gas-phase reaction BBr$_3$ + H$_2$O$_2$ → BBr$_2$OOH + HBr / PW6B95-D3(BJ)//ωB97X-D3(BJ) / 298 K reaction enthalpy: -59.8 kJ/mol
ligand exchange between Nb(CH$_3$)$_3$Cl$_2$ and SiH$_3$N(CH$_3$)$_2$ to give Nb(N(CH$_3$)$_2$)(CH$_3$)$_3$Cl and SiH$_3$Cl in the gas phase / r2SCAN-D4//ωB97X-D3(BJ) (remark: not checked against measurements) / 298 K reaction enthalpy: 19.7 kJ/mol
formation of [RhH(acac)Br] from [Rh(acac)] and HBr by gas-phase oxidative addition, acac: acetylacetonate / PBE0-D3(BJ)//ωB97X-D3(BJ) (remark: the same calculation in ωB97M-V missed its lab check on transition metals' reaction enthalpies; a ground state's spin is unsure) / 298 K reaction enthalpy: -179.9 kJ/mol
abstraction reaction IrH(PF$_3$)$_4$ + H → Ir(PF$_3$)$_4$ + H$_2$ in the gas phase / ωB97M-V//ωB97X-D3(BJ) (remark: this method missed its lab check on transition metals' reaction enthalpies; strong spin-orbit coupling is left out) / 298 K reaction enthalpy: -79.5 kJ/mol / molar Gibbs energy change on reaction at 100 °C and a pressure of 1 bar: -87.7 kJ/mol / molar Gibbs energy change on reaction at 200 °C and a pressure of 1 bar: -89.8 kJ/mol / molar Gibbs energy change on reaction at 300 °C and a pressure of 1 bar: -91.9 kJ/mol / molar Gibbs energy change on reaction at 400 °C and a pressure of 1 bar: -93.8 kJ/mol
vapor-phase conversion of Ga(C$_2$H$_5$)$_3$ and CF$_3$ into Ga(C$_2$H$_4$)(C$_2$H$_5$)$_2$ and CHF$_3$ by an abstraction mechanism / PBE0-D3(BJ)//ωB97X-D3(BJ) / 298 K reaction enthalpy: -65.9 kJ/mol
gas-phase oxidative addition of PH$_3$ to Rh(CH$_2$CHCH$_2$)(CO)$_2$ to form RhH(CH$_2$CHCH$_2$)(PH$_2$)(CO)$_2$ / r2SCAN-D4//ωB97X-D3(BJ) (remark: the same calculation in ωB97M-V missed its lab check on transition metals' reaction enthalpies; a species has a lower, rearranged form) / 298 K reaction enthalpy: 10.6 kJ/mol
gas-phase protolysis Rh(acac)(cod) + (CH3)2NNH2 → Rh(CH3N(CH3)NH)(cod) + Hacac, Hacac: acetylacetone (enol), acac: acetylacetonate, cod: 1,5-cyclooctadiene / r2SCAN-D4//ωB97X-D3(BJ) (remark: the same calculation in ωB97M-V missed its lab check on transition metals' reaction enthalpies) / 298 K reaction enthalpy: 88.1 kJ/mol
gas-phase reaction CF2C(OH)CHC(CF3)OH → CF2CCHC(CF3)O + H2O / RPBE//PBE0-D3(BJ) (remark: not checked against measurements) / ΔH_298K of reaction: 80.1 kJ/mol
gas-phase reaction Ru(cyclo[CHCHCHCHN])(EtCp) + Si(NH2)4 → Ru(cyclo[CHCHCHCHN])(NH2) + Si(NH2)3(cyclo[C(CH2CH3)CHCHCHCH]), second reactant: a molecular model of an amino group; surface modeled: silicon nitride / ωB97M-V//ωB97X-D3(BJ) (remark: not checked against measurements) / 298 K reaction enthalpy: 360.0 kJ/mol / molar Gibbs energy change on reaction at 100 °C and a pressure of 1 bar: 343.8 kJ/mol / molar Gibbs energy change on reaction at 200 °C and a pressure of 1 bar: 339.8 kJ/mol / molar Gibbs energy change on reaction at 300 °C and a pressure of 1 bar: 335.9 kJ/mol / molar Gibbs energy change on reaction at 400 °C and a pressure of 1 bar: 332.0 kJ/mol
gas-phase reaction CoCp(CO)2 + SiH(OSiH3)3 → CoH(CO)2 + Si(OSiH3)3(cyclo[CHCHCHCHCH]), second reactant: a molecular model of a hydride; surface modeled: silica / r2SCAN-D4//ωB97X-D3(BJ) (remark: not checked against measurements) / 298 K reaction enthalpy: 222.7 kJ/mol
gas-phase silylation reaction VCl$_4$ + SiH$_2$Cl$_2$ → V(SiHCl$_2$)Cl$_3$ + HCl / r2SCAN-D4//ωB97X-D3(BJ) (remark: not checked against measurements) / 298 K reaction enthalpy: 121.5 kJ/mol
the gas-phase protolysis Al(CH3)2Cl + CH3C(O)OH → Al(CH3C(O)O)(CH3)Cl + CH4 / PW6B95-D3(BJ)//ωB97X-D3(BJ) / 298 K reaction enthalpy: -217.3 kJ/mol